First-principles data

* C (Fd-3m, #227), Na_C, spin magnetic moments of 2 and 1 μB in charge states -1 and -2, respectively: HSE06 (remark: the spin is unsure) total mass-weighted distortion ΔQ (-1/-2) 0.76 amu^½ Å, peak atomic displacement for the -1/-2 charge-state pair 0.13 Å
* Si_C near the SiO2/4H-SiC polar-face interfaces (model 3), 4H-SiC(0001)/SiO2, Si face, interface 1, 0.7 Å inside the SiC, site coordination 4 Si: HSE06 (remark: one site in one model; this method missed its lab check; includes rebonding) mass-weighted distortion ΔQ (+2/0) 7.1 amu^½ Å
* 4H-SiC, (Mg_Si–F_i) defect complex, Si_h site, net magnetic moment 0 μB at q = -1 and 1 μB at q = -2, not the lowest-energy form but a metastable one at q = -1: DD-r²SCAN (remark: one charge is never the lowest (negative U)) total mass-weighted distortion ΔQ (-1/-2) 9.06 amu^½ Å, peak atomic displacement for the -1/-2 charge-state pair 1.90 Å
* baddeleyite-type HfO2, (S_O–H_i) defect complex, 3-fold Hf-coordinated O site, mean distance 2.08 Å, total magnetic moment 0 μB for q = +1 and 1 μB for q = 0: r2SCAN (remark: one charge is never the lowest (negative U)) total mass-weighted distortion ΔQ (+1/0) 2.03 amu^½ Å, peak atomic displacement for the +1/0 charge-state pair 0.17 Å
* wurtzite ZnO (P63mc), Cu on Zn's site next to a vacancy of Zn, net spin 3 μB at charge 0 and 2 μB at charge -1: DD-r²SCAN total mass-weighted distortion ΔQ (0/-1) 2.72 amu^½ Å, peak atomic displacement for the 0/-1 charge-state pair 0.17 Å
* wurtzite GaN, (Fe_Ga–In_Ga) defect complex, total magnetization (μB): 5 for q = 0, 4 for q = -1, metastable minimum for q = -1: r2SCAN (remark: one charge would lose its carrier to a band) total mass-weighted distortion ΔQ (0/-1) 0.94 amu^½ Å, peak atomic displacement for the 0/-1 charge-state pair 0.07 Å
* rutile (TiO2), Pt_Ti, spin magnetic moments of 1 and 0 μB in charge states -1 and -2, respectively: HSE06 (remark: the spin is unsure; depends on the cell's size) total mass-weighted distortion ΔQ (-1/-2) 0.99 amu^½ Å, peak atomic displacement for the -1/-2 charge-state pair 0.04 Å
* diamond cubic Si (Fd-3m), S on Si's site next to Te on Si's site, net spin 0 μB at charge +2 and 1 μB at charge +1: r2SCAN (remark: depends on the cell's size) total mass-weighted distortion ΔQ (+2/+1) 0.49 amu^½ Å, peak atomic displacement for the +2/+1 charge-state pair 0.03 Å
* InGaZnO4 (P2/m), W on In's site next to a vacancy of Zn, with its cations ordered, on the In site with 6 O neighbours at a mean 2.19 Å, net spin 0 μB at charge +1 and 1 μB at charge 0: r2SCAN (remark: one charge would lose its carrier to a band) total mass-weighted distortion ΔQ (+1/0) 1.80 amu^½ Å, peak atomic displacement for the +1/0 charge-state pair 0.11 Å
* HfZrO4 (Pc, #7), (La_Zr–V_O) defect complex, O position, neighbour shell 1 Hf + 2 Zr averaging 2.11 Å, spin moment 0 μB at q = +1, 1 μB at q = 0: HSE06 total mass-weighted distortion ΔQ (+1/0) 2.90 amu^½ Å, peak atomic displacement for the +1/0 charge-state pair 0.28 Å
* c-BN, Mn_B, total magnetization (μB): 1 for q = +1, 2 for q = 0, metastable minimum for q = 0: HISS (remark: a lower electronic state was found) total mass-weighted distortion ΔQ (+1/0) 1.05 amu^½ Å, peak atomic displacement for the +1/0 charge-state pair 0.11 Å
* β-Si3N4 (P6_3/m, #176), (Ge_Si–Ge_Si) defect complex, total magnetization (μB): 1 for q = -1, 0 for q = -2, metastable minimum for q = -1: DD-r²SCAN (remark: it has rearranged away from the named sites; one charge is never the lowest (negative U)) total mass-weighted distortion ΔQ (-1/-2) 4.21 amu^½ Å, peak atomic displacement for the -1/-2 charge-state pair 0.47 Å
* rutile GeO2 (P42/mnm), vacancy of O, net spin 1 μB at charge +1 and 0 μB at charge 0: HSE06 (remark: one charge is never the lowest (negative U)) total mass-weighted distortion ΔQ (+1/0) 2.69 amu^½ Å, peak atomic displacement for the +1/0 charge-state pair 0.19 Å
* zinc-blende GaP, Zr_Ga, spin magnetic moments of 1 and 2 μB in charge states 0 and -1, respectively: DD-r²SCAN total mass-weighted distortion ΔQ (0/-1) 1.01 amu^½ Å, peak atomic displacement for the 0/-1 charge-state pair 0.03 Å
* sapphire (Al2O3), Co_Al, spin magnetic moments of 1 and 0 μB in charge states +1 and 0, respectively: r2SCAN total mass-weighted distortion ΔQ (+1/0) 0.76 amu^½ Å, peak atomic displacement for the +1/0 charge-state pair 0.05 Å
* diamond-cubic Ge (Fd-3m, #227), (C_Ge–N_Ge) defect complex, spin magnetic moments of 1 and 0 μB in charge states 0 and -1, respectively: HISS total mass-weighted distortion ΔQ (0/-1) 1.65 amu^½ Å, peak atomic displacement for the 0/-1 charge-state pair 0.11 Å
* zinc-blende ZnS (F-43m), N on S's site, net spin 0 μB at charge +1 and 1 μB at charge 0: r2SCAN (remark: it has rearranged away from the named sites; one charge would lose its carrier to a band) total mass-weighted distortion ΔQ (+1/0) 10.61 amu^½ Å, peak atomic displacement for the +1/0 charge-state pair 0.97 Å
* zinc-blende GaAs, Mo_i, spin magnetic moments of 1 and 0 μB in charge states +1 and 0, respectively: DD-r²SCAN total mass-weighted distortion ΔQ (+1/0) 2.55 amu^½ Å, peak atomic displacement for the +1/0 charge-state pair 0.14 Å
* zinc-blende CdTe (F-43m, #216), Mo_Cd, spin magnetic moments of 2 and 3 μB in charge states +2 and +1, respectively: DD-r²SCAN total mass-weighted distortion ΔQ (+2/+1) 6.31 amu^½ Å, peak atomic displacement for the +2/+1 charge-state pair 0.24 Å
* wurtzite AlN (P6_3mc, #186), P_Al, total magnetization (μB): 1 for q = +1, 0 for q = 0, metastable minimum for q = 0: r2SCAN (remark: one charge is never the lowest (negative U)) total mass-weighted distortion ΔQ (+1/0) 4.13 amu^½ Å, peak atomic displacement for the +1/0 charge-state pair 0.60 Å
* cassiterite (SnO2), C_O, total magnetization (μB): 0 for q = +4, 1 for q = +3, metastable minimum for q = +3: r2SCAN (remark: it has rearranged away from the named sites; one charge is never the lowest (negative U); the same atoms are lower as another defect) total mass-weighted distortion ΔQ (+4/+3) 2.56 amu^½ Å, peak atomic displacement for the +4/+3 charge-state pair 0.14 Å
* bixbyite In2O3 (Ia-3, #206), (Mg_In–V_In) defect complex, In sites: CN = 6 to O, d_avg = 2.18 Å, and CN = 6 to O, d_avg = 2.19 Å, M = 0 μB (q = -2), 1 μB (q = -3), metastable at q = -2: DD-r²SCAN (remark: one charge is never the lowest (negative U); the pair isn't bound at some charges) total mass-weighted distortion ΔQ (-2/-3) 7.44 amu^½ Å, peak atomic displacement for the -2/-3 charge-state pair 1.35 Å
* β-Ga2O3 (C2/m), As on Ga's site, on the Ga site with 4 O neighbours at a mean 1.84 Å, net spin 0 μB at charge +2 and 1 μB at charge +1: DD-r²SCAN (remark: one charge is never the lowest (negative U)) total mass-weighted distortion ΔQ (+2/+1) 3.11 amu^½ Å, peak atomic displacement for the +2/+1 charge-state pair 0.35 Å